At the GGA-PBEsol level, a neutral Sn vacancy defect (Vac_{Sn}) (next to 3 Ge and 1 Sn) in Ge2 Si1 Sn1 (space group Pm, no. 6) (pure-element reservoirs, 32-atom supercell) shows an E_f of 1.96 eV.
According to PET-OMat-S (machine-learned potential), the neutral C interstitial (C_{i}) in Ru2CoAl3 intermetallic (space group P4/nmm, no. 129) (pure-element reservoirs, 24-atom supercell) has an E_f of 1.24 eV.
According to r²SCAN, a neutral Bi vacancy defect (Vac_{Bi}) (site 2 of 3) in MgBi4O8 (magnesium bismuth oxide) (space group P-1, no. 2) (pure-element reservoirs, 26-atom supercell) has an E_f of 5.86 eV.
At the GGA-PBEsol level, a neutral Cu-on-Mn antisite in MnCu2Ga (space group P4/mmm) (32-atom cell, from the pure elements) shows an E_f of 0.03 eV.
According to BLYP, a neutral Pd vacancy defect (Vac_{Pd}) in BaPdSn intermetallic (space group P213, no. 198) (pure-element reservoirs, 24-atom supercell) (remark: doubtful: it includes the strain energy of another functional's geometry) has an E_f of 0.81 eV.
According to PET-OMat-S (machine-learned potential), a neutral Pb-on-Se antisite defect (Pb_{Se}) (next to 6 Sn) in Pb3 S4 Se2 Sn3 (space group P3m1, no. 156) (pure-element reservoirs, 36-atom supercell) has an E_f of 2.29 eV.
According to GGA-PBEsol, a neutral Se vacancy defect (Vac_{Se}) in Ag5Se (silver selenide) (space group P-62m, no. 189) (silver-rich, 36 atoms/cell) (remark: doubtful) has an E_f of 1.09 eV.
At the r²SCAN+D3(BJ)-ATM level, a neutral La-on-Sr antisite defect (La_{Sr}) (site 1 of 2) in Sr2LaInTe4 (strontium lanthanum indium telluride) (space group P2/m, no. 10) (pure-element reservoirs, 32-atom supercell) (remark: doubtful: it includes the strain energy of another functional's geometry) shows an E_f of 0.20 eV.